hcp yttrium (P63/mmc) by BEEF-vdW -> longitudinal speed of sound 4.07 km/s, transverse speed of sound 2.33 km/s, Debye temperature 240 K [measured: longitudinal speed of sound 4.3 km/s, transverse speed of sound 2420 m/s (α), Debye temperature 244.4 K (α, 0 K, calorimetric)]
CaWO4 (I41/a) by PET-OMAD, harmonic, on a structure that the potential relaxed and DFT didn't (remark: without LO-TO splitting) -> top optical phonon 898 cm⁻¹ [measured: highest zone-centre phonon 912 cm⁻¹ (scheelite, single crystal, Raman, Ag mode)]